Computed values

O vacancy near the interface between amorphous SiO2 and monolayer MoS2, SiO2 on top, distance to interface 2 = 7.3 Å, in a-SiO2, Si coordination number 2
functional: TASK
remark: one site in one model; shallow levels aren't counted
stable charge with the Fermi level at the VBM of monolayer MoS2: 2 e
stable charge with the Fermi level at the CBM of monolayer MoS2: 0.00 e